Computed values

We ran HISS on the (001) Mn₆Co₅Pt surface in Immm (thickness t = 12.1 Å) and found that its maximum local spin moment is 4.141 μ_B. When the (110) VSnO₄ surface in I4₁md (thickness t = 13.9 Å) is calculated with BEEF-vdW, the vacuum work function is 5.8 eV. When ordered Mg₂Si₀.₇₅Ge₀.₂₅O₄ in Pm is calculated with rigid-ion Morse (force field), the G_VRH is 57.83 GPa, the aggregate Young's modulus Y (VRH) is 149.4 GPa, the highest phonon frequency at q = 0 for the cell used in the calculation is 908.2 cm⁻¹, the excess enthalpy over a mechanical mixture of Pnma Mg₂SiO₄ and Pnma Mg₂GeO₄ is 2.998 meV/atom, the ν (Hill average) is 0.292 and the longitudinal sound speed in the polycrystalline material is 7.657 km s⁻¹. When a Ni substitutional on Cu (site 3 of 4) in Cu₈GaAl₂ in P-1 (1 in every 24 substituted) is calculated with HSE06, the DOS within ~0.4 eV of EF is 0.216 states/eV per atom.